| Compound | Symmetry | System | Functional | Remark | Result |
|---|---|---|---|---|---|
| one adsorbed Sn atom on an Cu(110) substrate | - | - | transition-state theory on RPBE with r2SCAN+rVV10's prefactor | the same calculation in r2SCAN+rVV10 missed its lab check on barriers | single-path hopping rate in the second most favourable direction at 25 °C 1.9e-06 s⁻¹; single-path hopping rate in the second most favourable direction at 100 °C 0.0082 s⁻¹; single-path hopping rate in the second most favourable direction at 250 °C 110 s⁻¹; single-path hopping rate in the second most favourable direction at 400 °C 22000 s⁻¹ |
| ZrO₂(1̄11) (monoclinic, clean surface) | - | surface Zr atom (bonded to 6 O, and to F of the adsorbate; 0.8 Å below the adsorbate-free surface's top heavy atom; one of 2 alike) beside intact adsorbed ClF3, coverage = 0.75/nm2 | r2SCAN ΔSCF on r2SCAN+rVV10 geometries | its lab check passed, but had no case like this; at best metastable, as a reacted form is lower; less sure for a transition metal in a compound | Zr 3d5/2 relative binding energy (substrate line set to zero) -0.04 eV; ΔBE_initial(Zr 3d5/2) vs. substrate peak -0.20 eV; final-state contribution to the Zr 3d5/2 core-level shift relative to the substrate peak 0.16 eV |
| V2AlC | P63/mmc | Pt migration by the vacancy mechanism, on Al's site, paired with a vacancy of Al | r2SCAN meta-GGA | not checked against measurements; activation energies built on it missed their lab check | migration barrier within the (001) plane 1.00 eV; highest saddle-point energy for solute jumps, relative to the most stable solute–vacancy pair 1.00 eV |
| bare RuO2(110) | - | ordered monolayer of the sulfonic acid C12H26O3S (R-SO3H → RSO3* + H*, R = dodecyl, H* on a surface anion), 3.4 molecules per nm², 2 per cell | optB88-vdW on rev-vdW-DF2 geometries | not checked against measurements; r2SCAN+rVV10's magnetism here may be an artefact; noisy by about 0.05 eV | work function of the surface without the monolayer 5.76 eV |